Relaxed structures from a DFT study of C on Si's site at the Si core of the basal 90° Shockley partial in SiC (P63mc)

They can include metastable forms and reference structures, such as a clean host or a free molecule. Learned potentials proposed many of the starting structures, and made any amorphous part.

The defect in the dipole's cell (C449Si447, charge +1, net moment 1 μB), relaxed in r2SCAN:
896
Lattice="19.5527 -20.1928 -1.5565 17.7566 20.1928 1.5522 0 0 12.3107" pbc="T T T"
C 8.89 -5.505 -0.065
C 17.573 -17.964 -0.007
Si 19.369 -17.34 -0.005
C 19.452 -15.448 -0.008
Si 15.94 -14.792 -0.005
Si 21.243 -14.822 -0.01
C 15.97 -12.904 -0.009
C 21.282 -12.919 -0.014
Si 14.207 -12.272 -0.009
Si 19.512 -12.286 -0.012
Si 24.853 -12.307 -0.021
C 14.204 -10.402 -0.013
C 19.52 -10.394 -0.013
C 24.866 -10.394 -0.017
Si 12.429 -9.79 -0.015
Si 17.742 -9.765 -0.012
Si 23.085 -9.751 -0.015
Si 28.432 -9.758 -0.018
C 12.411 -7.918 -0.021
C 17.721 -7.872 -0.013
C 23.08 -7.837 -0.014
C 28.441 -7.826 -0.013
Si 8.883 -7.354 -0.037
Si 14.171 -7.282 -0.014
Si 19.49 -7.24 -0.013
Si 24.863 -7.189 -0.014
Si 30.234 -7.206 -0.018
C 14.131 -5.406 -0.012
C 19.438 -5.35 -0.013
C 24.84 -5.268 -0.013
C 30.26 -5.285 -0.02
Si 10.644 -4.888 -0.021
Si 5.408 -4.813 -0.022
Si 15.875 -4.748 -0.011
Si 21.203 -4.705 -0.016
Si 32.083 -4.694 -0.009
Si 26.629 -4.588 0.008
C 10.653 -3.057 -0.012
C 5.488 -2.926 -0.019
C 15.775 -2.857 -0.005
C 21.091 -2.81 -0.021
C 32.165 -2.785 -0.009
C 26.592 -2.606 0.044
Si 13.989 -2.254 -0.001
Si 3.788 -2.238 0.011
Si 19.269 -2.198 -0.014
Si 24.659 -2.11 -0.015
Si 30.38 -2.131 -0.015
C 13.787 -0.366 0.023
C 19.066 -0.313 -0.012
C 36.004 -0.303 0.002
C 4.051 -0.345 0.073
Si 5.931 0.244 0.123
Si 11.992 0.229 0.068
Si 27.234 0.57 0.298
Si 9.406 0.204 1.2
C 8.071 -3.028 1.361
Si 25.121 0.531 1.363
C 8.968 2.096 1.411
C 20.226 -17.979 1.538
Si 22.038 -17.361 1.539
C 22.117 -15.465 1.53
C 16.805 -15.432 1.532
Si 18.584 -14.806 1.53
Si 23.919 -14.849 1.521
C 13.326 -12.881 1.53
C 18.622 -12.911 1.527
C 23.953 -12.937 1.52
Si 16.857 -12.279 1.528
Si 22.178 -12.293 1.524
C 11.549 -10.411 1.526
C 16.86 -10.397 1.526
C 22.191 -10.391 1.524
C 27.539 -10.404 1.52
Si 9.771 -9.809 1.522
Si 15.084 -9.775 1.527
Si 20.409 -9.76 1.526
Si 25.761 -9.75 1.521
C 9.764 -7.945 1.51
C 15.063 -7.893 1.524
C 20.394 -7.859 1.526
C 25.763 -7.824 1.524
Si 11.529 -7.326 1.524
Si 16.825 -7.256 1.526
Si 22.17 -7.222 1.525
Si 27.546 -7.178 1.527
C 6.256 -5.457 1.515
C 11.509 -5.465 1.527
C 16.774 -5.371 1.527
C 22.125 -5.325 1.523
C 27.554 -5.247 1.534
Si 8.029 -4.877 1.456
Si 13.242 -4.787 1.526
Si 18.528 -4.725 1.526
Si 23.898 -4.669 1.523
Si 29.383 -4.653 1.533
C 2.885 -2.871 1.542
C 13.168 -2.897 1.538
C 18.416 -2.832 1.526
C 23.794 -2.771 1.515
C 29.454 -2.752 1.538
Si 6.372 -2.358 1.525
Si 11.396 -2.311 1.523
Si 16.612 -2.217 1.535
Si 21.95 -2.175 1.518
Si 33.118 -2.179 1.538
C 21.727 -0.291 1.506
C 33.357 -0.283 1.521
Si 19.911 0.329 1.525
Si 35.163 0.338 1.536
C 14.385 2.178 1.546
C 19.735 2.22 1.532
C 24.927 2.375 1.537
Si 5.181 2.798 1.544
Si 10.753 2.758 1.513
Si 16.157 2.822 1.54
Si 21.477 2.864 1.529
C 5.247 4.699 1.535
C 10.688 4.661 1.528
C 16.07 4.713 1.538
C 21.402 4.747 1.537
C 31.921 4.781 1.55
Si 7.056 5.309 1.507
Si 12.47 5.317 1.536
Si 17.84 5.355 1.537
Si 23.151 5.402 1.545
C 7.077 7.233 1.525
C 12.444 7.228 1.538
C 17.799 7.251 1.539
C 23.122 7.279 1.543
C 28.428 7.322 1.544
Si 10.655 7.856 1.535
Si 16.013 7.87 1.54
Si 21.343 7.886 1.54
Si 26.651 7.913 1.545
C 10.658 9.776 1.539
C 16.007 9.766 1.542
C 21.33 9.764 1.54
C 26.643 9.772 1.536
Si 14.229 10.403 1.542
Si 19.558 10.396 1.541
Si 24.867 10.382 1.538
C 24.866 12.249 1.533
C 14.25 12.311 1.545
C 19.572 12.287 1.543
Si 16.04 12.929 1.546
Si 21.347 12.898 1.541
C 21.388 14.78 1.543
Si 27.665 -2.073 1.594
C 11.156 -0.421 1.589
C 1.338 -0.316 1.557
C 16.398 -0.331 1.551
Si 3.149 0.303 1.571
Si 14.573 0.285 1.578
Si 29.931 0.402 1.564
C 3.349 2.195 1.553
C 30.086 2.291 1.57
Si 31.86 2.9 1.559
Si 26.665 3 1.605
C 26.668 4.849 1.573
Si 28.427 5.463 1.554
C 16.094 14.825 1.55
Si 17.891 15.449 1.55
C 18.001 17.347 1.558
Si 16.254 17.993 1.557
C 28.161 -0.22 1.717
C 6.742 -0.522 1.758
C 8.276 -0.527 2.47
Si 8.808 -2.357 2.904
Si 8.882 -7.341 3.044
C 8.878 -5.481 3.018
Si 10.618 -4.832 3.047
Si 24.694 -2.117 3.03
C 24.448 -0.233 2.974
C 30.819 -0.249 3.044
Si 22.574 0.362 3.031
Si 7.941 2.72 2.97
C 7.953 4.644 3.024
C 17.568 -17.964 3.075
Si 19.363 -17.34 3.075
C 19.449 -15.447 3.07
Si 15.95 -14.779 3.071
Si 21.24 -14.821 3.067
C 15.976 -12.897 3.069
C 21.281 -12.919 3.064
Si 14.209 -12.275 3.07
Si 19.511 -12.286 3.066
Si 24.855 -12.309 3.056
C 14.206 -10.404 3.067
C 19.52 -10.394 3.065
C 24.867 -10.395 3.061
Si 12.431 -9.795 3.065
Si 17.742 -9.765 3.066
Si 23.085 -9.753 3.063
Si 28.431 -9.755 3.061
C 12.418 -7.928 3.058
C 17.721 -7.873 3.065
C 23.078 -7.841 3.063
C 28.439 -7.82 3.069
Si 14.173 -7.284 3.062
Si 19.49 -7.24 3.065
Si 24.859 -7.195 3.063
Si 30.233 -7.204 3.074
C 14.134 -5.407 3.061
C 19.438 -5.35 3.064
C 24.835 -5.282 3.061
C 30.26 -5.284 3.084
Si 5.409 -4.818 3.064
Si 15.875 -4.746 3.066
Si 21.203 -4.706 3.061
Si 32.086 -4.698 3.077
Si 26.623 -4.612 3.068
C 5.494 -2.94 3.072
C 10.575 -2.937 3.054
C 15.773 -2.853 3.072
C 21.089 -2.813 3.056
C 32.179 -2.801 3.085
C 26.58 -2.678 3.067
Si 3.783 -2.248 3.082
Si 13.981 -2.248 3.081
Si 19.269 -2.199 3.063
Si 30.412 -2.114 3.081
C 13.703 -0.366 3.135
C 3.968 -0.349 3.113
C 19.06 -0.314 3.059
C 35.99 -0.301 3.089
Si 5.764 0.241 3.147
Si 0.499 0.322 3.101
Si 17.255 0.311 3.076
Si 32.561 0.363 3.073
C 6.066 2.132 3.067
C 11.664 2.121 3.083
C 17.076 2.204 3.075
C 22.364 2.246 3.07
C 32.709 2.255 3.087
C 27.528 2.384 3.147
Si 13.455 2.783 3.086
Si 18.83 2.843 3.07
Si 24.079 2.924 3.09
Si 34.485 2.874 3.085
Si 29.277 3.005 3.103
C 13.378 4.682 3.077
C 18.745 4.73 3.074
C 24.036 4.794 3.093
C 29.302 4.853 3.087
Si 9.759 5.281 3.062
Si 15.158 5.335 3.078
Si 20.503 5.373 3.076
Si 25.783 5.447 3.106
Si 31.072 5.441 3.087
C 9.758 7.211 3.072
C 15.123 7.24 3.078
C 20.466 7.261 3.078
C 25.771 7.31 3.09
Si 7.978 7.865 3.067
Si 13.333 7.861 3.079
Si 18.684 7.878 3.078
Si 23.995 7.903 3.083
Si 29.311 7.921 3.084
C 13.332 9.769 3.081
C 18.673 9.765 3.08
C 23.984 9.768 3.077
Si 11.553 10.42 3.079
Si 16.899 10.399 3.081
Si 22.211 10.39 3.079
C 11.568 12.346 3.084
C 16.918 12.298 3.084
C 22.217 12.269 3.079
Si 18.7 12.918 3.084
Si 23.99 12.868 3.072
Si 13.366 12.95 3.084
C 18.752 14.808 3.088
C 13.411 14.852 3.088
Si 20.538 15.427 3.085
Si 15.222 15.466 3.09
C 15.326 17.366 3.094
Si 18.909 17.979 3.098
Si 11.822 0.22 3.184
Si 27.872 0.576 3.435
Si 8.339 0.214 4.292
C 8.057 -3.007 4.494
Si 29.955 0.545 4.49
C 8.795 2.082 4.501
C 20.223 -17.978 4.613
Si 22.034 -17.358 4.613
C 22.116 -15.463 4.605
C 16.8 -15.435 4.611
Si 18.582 -14.808 4.61
Si 23.918 -14.848 4.596
C 13.322 -12.891 4.608
C 18.621 -12.913 4.607
C 23.952 -12.936 4.595
Si 16.856 -12.279 4.608
Si 22.178 -12.293 4.601
C 11.549 -10.414 4.604
C 16.859 -10.397 4.606
C 22.191 -10.392 4.602
C 27.538 -10.405 4.596
Si 9.773 -9.81 4.598
Si 15.084 -9.775 4.605
Si 20.409 -9.759 4.604
Si 25.76 -9.75 4.6
C 9.766 -7.948 4.583
C 15.062 -7.892 4.603
C 20.394 -7.858 4.603
C 25.76 -7.824 4.603
Si 11.528 -7.323 4.588
Si 16.824 -7.255 4.604
Si 22.171 -7.22 4.602
Si 27.542 -7.173 4.61
C 6.257 -5.463 4.596
C 11.508 -5.459 4.58
C 16.773 -5.371 4.605
C 22.128 -5.322 4.601
C 27.532 -5.233 4.622
Si 8.021 -4.869 4.555
Si 13.248 -4.798 4.6
Si 18.528 -4.725 4.603
Si 23.905 -4.665 4.598
Si 29.336 -4.603 4.609
C 2.887 -2.865 4.623
C 13.183 -2.918 4.609
C 18.416 -2.832 4.603
C 23.816 -2.761 4.584
C 29.334 -2.628 4.61
Si 11.415 -2.364 4.623
Si 6.376 -2.299 4.608
Si 16.614 -2.217 4.61
Si 21.955 -2.172 4.59
Si 33.12 -2.175 4.619
C 1.351 -0.316 4.648
C 16.413 -0.331 4.616
C 21.707 -0.292 4.561
C 33.34 -0.28 4.633
Si 14.6 0.287 4.635
Si 19.901 0.328 4.589
Si 35.148 0.339 4.632
Si 25.131 0.388 4.59
C 3.363 2.189 4.637
C 14.401 2.181 4.618
C 19.726 2.22 4.607
C 24.964 2.283 4.625
C 30.14 2.391 4.629
Si 10.684 2.685 4.596
Si 5.2 2.783 4.628
Si 16.165 2.825 4.615
Si 21.466 2.865 4.607
Si 31.89 2.94 4.626
C 10.655 4.621 4.607
C 5.254 4.689 4.615
C 16.075 4.714 4.615
C 21.398 4.749 4.614
C 26.665 4.832 4.649
C 31.94 4.809 4.624
Si 7.063 5.296 4.586
Si 12.453 5.297 4.613
Si 17.842 5.356 4.614
Si 23.143 5.414 4.621
Si 28.426 5.45 4.634
C 7.08 7.225 4.602
C 12.435 7.218 4.615
C 17.801 7.251 4.616
C 23.118 7.287 4.621
C 28.427 7.315 4.625
Si 10.652 7.857 4.612
Si 16.014 7.871 4.617
Si 21.341 7.889 4.618
Si 26.652 7.912 4.628
C 10.656 9.778 4.617
C 16.007 9.766 4.619
C 21.328 9.765 4.618
C 26.643 9.77 4.616
Si 14.23 10.405 4.62
Si 19.557 10.396 4.619
Si 24.868 10.383 4.615
C 14.25 12.314 4.623
C 19.571 12.286 4.622
C 24.867 12.253 4.611
Si 16.04 12.93 4.624
Si 21.346 12.897 4.619
C 16.093 14.826 4.628
C 21.387 14.778 4.622
Si 17.89 15.451 4.628
C 17.999 17.35 4.636
Si 16.249 17.994 4.637
Si 27.386 -2.064 4.672
C 6.593 -0.403 4.688
Si 3.176 0.299 4.67
Si 26.669 2.977 4.671
C 11.026 -0.534 4.833
C 26.913 -0.232 4.806
C 9.483 -0.555 5.51
Si 8.974 -2.386 5.968
C 19.45 -15.449 6.148
Si 15.937 -14.793 6.148
Si 21.241 -14.823 6.145
C 15.968 -12.906 6.146
C 21.282 -12.92 6.142
Si 14.203 -12.278 6.147
Si 19.511 -12.287 6.144
Si 24.853 -12.308 6.134
C 14.203 -10.406 6.144
C 19.52 -10.395 6.143
C 24.865 -10.395 6.138
Si 12.429 -9.792 6.141
Si 17.743 -9.765 6.144
Si 23.084 -9.753 6.141
Si 28.432 -9.758 6.137
C 12.412 -7.919 6.135
C 17.721 -7.873 6.143
C 23.077 -7.841 6.142
C 28.44 -7.825 6.143
Si 8.883 -7.354 6.119
Si 14.171 -7.283 6.142
Si 19.49 -7.24 6.142
Si 24.858 -7.194 6.142
Si 30.231 -7.201 6.139
C 8.89 -5.505 6.091
C 14.131 -5.406 6.143
C 19.438 -5.349 6.142
C 24.831 -5.278 6.145
C 30.253 -5.277 6.138
Si 10.644 -4.887 6.134
Si 5.408 -4.813 6.133
Si 15.875 -4.748 6.144
Si 21.203 -4.705 6.139
Si 32.075 -4.686 6.146
C 10.653 -3.057 6.144
C 5.489 -2.926 6.136
C 15.776 -2.857 6.15
C 21.091 -2.809 6.133
C 32.147 -2.776 6.147
Si 19.269 -2.197 6.141
Si 30.356 -2.102 6.138
C 19.065 -0.312 6.142
C 24.237 -0.261 6.085
C 30.578 -0.208 6.127
Si 22.492 0.352 6.115
Si 32.464 0.377 6.147
C 11.69 2.122 6.139
C 22.349 2.245 6.142
Si 7.953 2.724 6.089
Si 13.467 2.795 6.149
Si 24.065 2.933 6.144
C 7.957 4.647 6.124
Si 9.759 5.284 6.142
C 9.758 7.213 6.15
Si 7.978 7.865 6.144
C 17.566 -17.965 6.151
Si 19.365 -17.341 6.152
Si 26.618 -4.607 6.187
Si 13.99 -2.254 6.154
Si 3.788 -2.238 6.167
Si 24.641 -2.113 6.156
C 13.788 -0.366 6.178
C 4.051 -0.345 6.229
C 35.993 -0.302 6.165
Si 11.993 0.229 6.223
Si 0.491 0.324 6.176
Si 17.247 0.311 6.158
C 6.097 2.141 6.184
C 17.072 2.204 6.156
C 32.688 2.257 6.166
C 27.521 2.353 6.219
Si 18.828 2.841 6.151
Si 34.476 2.869 6.165
Si 29.269 2.953 6.176
C 13.383 4.689 6.152
C 18.744 4.728 6.153
C 24.031 4.798 6.155
C 29.294 4.819 6.172
Si 15.161 5.339 6.152
Si 20.502 5.372 6.154
Si 25.785 5.43 6.184
Si 31.063 5.428 6.163
C 15.124 7.241 6.155
C 20.465 7.261 6.156
C 25.773 7.298 6.171
Si 13.334 7.86 6.153
Si 18.684 7.878 6.156
Si 23.996 7.899 6.161
Si 29.31 7.918 6.162
C 13.333 9.768 6.156
C 18.672 9.765 6.158
C 23.985 9.765 6.155
Si 11.554 10.417 6.157
Si 16.898 10.399 6.159
Si 22.212 10.388 6.156
C 11.572 12.338 6.163
C 16.918 12.299 6.162
C 22.217 12.268 6.157
Si 13.367 12.95 6.165
Si 18.7 12.918 6.161
Si 23.991 12.864 6.151
C 18.752 14.81 6.165
C 13.413 14.852 6.171
Si 20.538 15.43 6.164
Si 15.222 15.466 6.169
C 15.326 17.367 6.175
Si 18.91 17.98 6.178
C 26.564 -2.66 6.252
Si 5.931 0.244 6.278
Si 27.172 0.547 6.54
Si 9.406 0.204 7.355
C 8.071 -3.028 7.516
Si 25.074 0.529 7.54
Si 8.029 -4.877 7.611
C 8.968 2.096 7.566
C 20.225 -17.98 7.692
Si 22.038 -17.361 7.694
C 22.117 -15.465 7.685
C 16.799 -15.435 7.687
Si 18.582 -14.807 7.686
Si 23.919 -14.85 7.677
C 13.318 -12.897 7.686
C 18.62 -12.913 7.683
C 23.953 -12.937 7.675
Si 16.855 -12.282 7.683
Si 22.178 -12.294 7.68
C 11.549 -10.416 7.681
C 16.859 -10.4 7.682
C 22.191 -10.392 7.68
C 27.539 -10.405 7.675
Si 9.772 -9.809 7.678
Si 15.084 -9.777 7.682
Si 20.409 -9.761 7.681
Si 25.76 -9.752 7.677
C 9.765 -7.946 7.665
C 15.063 -7.894 7.679
C 20.392 -7.861 7.681
C 25.762 -7.827 7.68
Si 11.529 -7.325 7.679
Si 16.824 -7.256 7.682
Si 22.167 -7.224 7.68
Si 27.547 -7.185 7.686
C 6.256 -5.457 7.67
C 11.509 -5.465 7.682
C 16.774 -5.371 7.683
C 22.12 -5.328 7.68
C 27.553 -5.26 7.699
Si 13.242 -4.787 7.681
Si 18.528 -4.725 7.681
Si 23.891 -4.674 7.681
Si 29.37 -4.641 7.687
C 2.885 -2.871 7.698
C 13.169 -2.896 7.693
C 18.416 -2.832 7.681
C 23.778 -2.778 7.681
C 29.427 -2.723 7.698
Si 6.372 -2.358 7.681
Si 11.397 -2.311 7.678
Si 16.612 -2.216 7.69
Si 21.94 -2.175 7.678
Si 33.105 -2.176 7.689
C 11.157 -0.421 7.745
C 1.339 -0.316 7.711
C 16.398 -0.331 7.707
C 21.702 -0.292 7.674
C 33.317 -0.279 7.683
Si 3.15 0.303 7.725
Si 14.574 0.285 7.733
Si 19.899 0.329 7.687
Si 35.143 0.339 7.695
Si 29.865 0.429 7.734
C 3.349 2.195 7.708
C 14.385 2.178 7.701
C 19.729 2.22 7.69
C 30.08 2.294 7.721
C 24.909 2.378 7.696
Si 5.181 2.798 7.7
Si 10.754 2.758 7.668
Si 16.156 2.822 7.695
Si 21.47 2.865 7.686
Si 31.854 2.901 7.705
C 5.247 4.699 7.69
C 10.688 4.661 7.683
C 16.07 4.713 7.693
C 21.398 4.748 7.694
C 26.674 4.813 7.741
C 31.917 4.778 7.704
Si 7.056 5.309 7.662
Si 12.47 5.316 7.691
Si 17.839 5.355 7.692
Si 23.146 5.404 7.7
Si 28.425 5.445 7.708
C 7.077 7.233 7.68
C 12.444 7.228 7.693
C 17.799 7.251 7.694
C 23.12 7.28 7.699
C 28.426 7.309 7.702
Si 10.654 7.856 7.69
Si 16.013 7.87 7.695
Si 21.342 7.887 7.696
Si 26.652 7.911 7.704
C 10.657 9.776 7.695
C 16.007 9.766 7.697
C 21.33 9.764 7.695
C 26.645 9.771 7.693
Si 14.229 10.403 7.697
Si 19.558 10.396 7.697
Si 24.868 10.38 7.693
C 24.866 12.248 7.689
C 14.25 12.312 7.702
C 19.572 12.287 7.699
Si 16.04 12.93 7.702
Si 21.348 12.898 7.696
C 16.093 14.826 7.706
C 21.388 14.78 7.698
Si 17.89 15.45 7.706
C 17.998 17.348 7.714
Si 16.25 17.994 7.713
Si 27.633 -2.049 7.805
Si 26.663 2.952 7.752
C 6.743 -0.522 7.913
C 28.074 -0.124 8.103
C 8.277 -0.527 8.625
Si 8.808 -2.357 9.059
C 24.431 -0.239 9.138
Si 7.942 2.72 9.126
C 17.567 -17.965 9.228
Si 19.364 -17.34 9.229
C 19.448 -15.448 9.225
Si 15.943 -14.787 9.226
Si 21.24 -14.821 9.222
C 15.971 -12.904 9.223
C 21.281 -12.919 9.219
Si 14.205 -12.28 9.224
Si 19.51 -12.286 9.222
Si 24.855 -12.31 9.212
C 14.205 -10.408 9.22
C 19.52 -10.395 9.221
C 24.867 -10.396 9.216
Si 12.431 -9.796 9.219
Si 17.742 -9.766 9.221
Si 23.085 -9.754 9.218
Si 28.432 -9.758 9.217
C 12.418 -7.929 9.213
C 17.72 -7.874 9.221
C 23.077 -7.843 9.219
C 28.441 -7.825 9.225
Si 8.883 -7.341 9.199
Si 14.173 -7.284 9.216
Si 19.489 -7.241 9.22
Si 24.858 -7.198 9.218
Si 30.233 -7.203 9.226
C 8.879 -5.481 9.174
C 14.134 -5.407 9.216
C 19.436 -5.352 9.221
C 24.832 -5.286 9.218
C 30.258 -5.279 9.234
Si 5.409 -4.819 9.219
Si 10.618 -4.832 9.202
Si 15.875 -4.746 9.222
Si 21.199 -4.708 9.218
Si 32.084 -4.695 9.23
Si 26.62 -4.619 9.227
C 5.494 -2.941 9.228
C 10.575 -2.937 9.209
C 15.773 -2.853 9.227
C 21.082 -2.815 9.216
C 32.171 -2.793 9.238
C 26.566 -2.688 9.239
Si 3.784 -2.248 9.237
Si 13.981 -2.248 9.236
Si 19.265 -2.199 9.221
Si 24.681 -2.122 9.192
Si 30.398 -2.125 9.239
C 19.054 -0.315 9.22
C 35.99 -0.301 9.238
C 30.73 -0.241 9.232
Si 17.251 0.311 9.235
Si 22.562 0.36 9.193
Si 32.538 0.371 9.237
C 6.066 2.132 9.223
C 11.664 2.121 9.239
C 17.074 2.204 9.232
C 22.361 2.245 9.227
C 32.692 2.255 9.245
Si 13.455 2.783 9.241
Si 18.828 2.843 9.227
Si 24.071 2.933 9.242
Si 34.48 2.872 9.241
Si 29.257 2.953 9.245
C 7.954 4.644 9.18
C 13.378 4.682 9.232
C 18.743 4.73 9.231
C 24.033 4.799 9.249
C 29.282 4.809 9.246
Si 9.759 5.28 9.218
Si 15.158 5.335 9.233
Si 20.501 5.374 9.232
Si 31.058 5.421 9.24
C 9.758 7.21 9.228
C 15.123 7.24 9.234
C 20.464 7.261 9.234
C 25.772 7.301 9.245
Si 7.978 7.865 9.222
Si 13.333 7.861 9.234
Si 18.683 7.878 9.233
Si 23.995 7.9 9.238
Si 29.308 7.915 9.239
C 13.331 9.769 9.236
C 18.673 9.765 9.235
C 23.985 9.766 9.233
Si 11.553 10.421 9.234
Si 16.899 10.399 9.236
Si 22.212 10.389 9.234
C 11.567 12.348 9.238
C 16.918 12.299 9.239
C 22.217 12.269 9.234
Si 18.7 12.918 9.239
Si 23.991 12.867 9.227
Si 13.365 12.953 9.239
C 18.752 14.809 9.242
C 13.407 14.857 9.242
Si 20.538 15.427 9.24
Si 15.219 15.468 9.244
C 15.317 17.37 9.249
C 13.703 -0.366 9.291
C 3.97 -0.35 9.267
Si 5.765 0.241 9.302
Si 11.822 0.22 9.339
Si 0.5 0.322 9.253
C 27.532 2.174 9.312
Si 25.784 5.435 9.259
Si 18.909 17.979 9.253
C 27.687 0.643 9.423
Si 8.339 0.214 10.447
C 8.057 -3.007 10.65
C 9.766 -7.948 10.738
Si 11.528 -7.323 10.743
C 11.508 -5.459 10.735
Si 8.021 -4.869 10.71
C 23.811 -2.765 10.742
Si 21.952 -2.175 10.747
C 21.708 -0.294 10.722
C 27.137 -0.099 10.699
Si 19.9 0.328 10.748
Si 25.179 0.417 10.697
Si 30.05 0.538 10.724
C 8.795 2.082 10.657
Si 7.063 5.296 10.742
C 20.226 -17.978 10.766
Si 22.036 -17.358 10.768
C 22.117 -15.463 10.76
C 16.799 -15.435 10.765
Si 18.583 -14.808 10.764
Si 23.918 -14.848 10.752
C 13.323 -12.89 10.765
C 18.621 -12.913 10.761
C 23.952 -12.936 10.751
Si 16.855 -12.281 10.763
Si 22.178 -12.293 10.757
C 11.549 -10.413 10.757
C 16.858 -10.399 10.76
C 22.191 -10.391 10.758
C 27.539 -10.406 10.752
Si 9.773 -9.81 10.752
Si 15.084 -9.775 10.759
Si 20.409 -9.759 10.759
Si 25.76 -9.751 10.755
C 15.062 -7.892 10.757
C 20.394 -7.859 10.759
C 25.762 -7.825 10.758
Si 16.824 -7.256 10.759
Si 22.171 -7.221 10.758
Si 27.544 -7.176 10.764
C 6.257 -5.463 10.751
C 16.773 -5.371 10.76
C 22.127 -5.323 10.757
C 27.538 -5.237 10.773
Si 13.248 -4.798 10.756
Si 18.527 -4.726 10.76
Si 23.903 -4.666 10.753
Si 29.341 -4.611 10.764
C 2.888 -2.865 10.777
C 13.183 -2.918 10.764
C 18.414 -2.833 10.761
C 29.353 -2.641 10.763
Si 11.415 -2.364 10.779
Si 6.376 -2.299 10.763
Si 16.613 -2.217 10.766
Si 33.125 -2.179 10.771
Si 27.444 -2.013 10.767
C 6.593 -0.403 10.843
C 1.354 -0.317 10.8
C 16.411 -0.331 10.773
C 33.348 -0.282 10.775
Si 3.177 0.298 10.824
Si 14.598 0.287 10.791
Si 35.157 0.338 10.78
C 3.364 2.189 10.792
C 14.401 2.181 10.774
C 19.727 2.22 10.764
C 24.969 2.29 10.77
C 30.095 2.351 10.793
Si 10.684 2.685 10.752
Si 5.201 2.783 10.783
Si 16.164 2.825 10.771
Si 21.467 2.866 10.763
Si 26.686 2.941 10.82
Si 31.881 2.928 10.784
C 10.655 4.621 10.763
C 5.254 4.689 10.77
C 16.074 4.714 10.77
C 21.397 4.749 10.77
C 26.676 4.803 10.786
C 31.924 4.793 10.781
Si 12.453 5.296 10.768
Si 17.842 5.357 10.77
Si 23.141 5.415 10.777
Si 28.427 5.44 10.789
C 7.08 7.225 10.757
C 12.436 7.217 10.77
C 17.8 7.252 10.772
C 23.116 7.287 10.776
C 28.427 7.306 10.779
Si 10.652 7.856 10.767
Si 16.014 7.871 10.772
Si 21.34 7.89 10.773
Si 26.653 7.911 10.779
C 10.657 9.776 10.771
C 16.007 9.767 10.774
C 21.328 9.766 10.773
C 26.644 9.769 10.769
Si 14.23 10.405 10.774
Si 19.557 10.396 10.774
Si 24.869 10.382 10.77
C 14.25 12.314 10.777
C 19.571 12.286 10.777
C 24.868 12.252 10.766
Si 16.04 12.931 10.778
Si 21.347 12.897 10.774
C 16.093 14.827 10.781
C 21.388 14.778 10.776
Si 17.891 15.451 10.782
C 17.998 17.351 10.79
Si 16.249 17.994 10.789
C 11.026 -0.534 10.989
C 9.483 -0.555 11.666
Si 8.974 -2.386 12.124
C 24.297 -0.255 12.207
Si 7.953 2.724 12.245
C 30.641 -0.233 12.278
Si 0.497 0.323 12.327
Si 17.247 0.311 12.315
Si 22.523 0.353 12.255
Si 32.52 0.376 12.304
C 6.097 2.141 12.339
C 11.69 2.122 12.294
C 17.073 2.204 12.312
C 22.36 2.244 12.294
C 32.689 2.256 12.32
Si 13.467 2.795 12.305
Si 18.829 2.841 12.307
Si 24.075 2.933 12.3
Si 34.481 2.872 12.32
C 7.957 4.647 12.279
C 13.383 4.689 12.307
C 18.744 4.728 12.309
C 24.035 4.797 12.307
C 29.297 4.822 12.33
Si 9.759 5.284 12.297
Si 15.161 5.339 12.308
Si 20.502 5.372 12.31
Si 25.789 5.43 12.327
Si 31.064 5.429 12.325
C 9.759 7.213 12.305
C 15.124 7.241 12.31
C 20.465 7.261 12.312
C 25.774 7.298 12.316
Si 7.978 7.865 12.3
Si 13.334 7.86 12.308
Si 18.684 7.878 12.312
Si 23.996 7.899 12.314
Si 29.311 7.919 12.316
C 13.333 9.768 12.311
C 18.673 9.765 12.313
C 23.986 9.765 12.31
Si 11.555 10.416 12.311
Si 16.898 10.399 12.314
Si 22.212 10.388 12.311
C 11.572 12.338 12.315
C 16.918 12.299 12.316
C 22.218 12.268 12.312
Si 13.368 12.949 12.318
Si 18.7 12.918 12.316
Si 23.991 12.865 12.307
C 18.752 14.81 12.32
C 13.415 14.852 12.322
Si 20.539 15.43 12.318
Si 15.224 15.465 12.322
C 15.329 17.366 12.328
Si 18.911 17.98 12.332
C 27.523 2.382 12.388
Si 29.263 2.963 12.358
